Calculated properties

DD-RSH-CAM predicts that Ce on the Ge site in zinc-blende GeSi has a distance between Ce and its nearest neighbor Si in the +1 charge state of 2.76 Å, a Ce dopant offset from the lattice site at q = +1 of 1.25 Å, a distance between Ce and its nearest neighbor Si in the -1 charge state of 2.77 Å and a Ce dopant offset from the lattice site at q = -1 of 1.16 Å.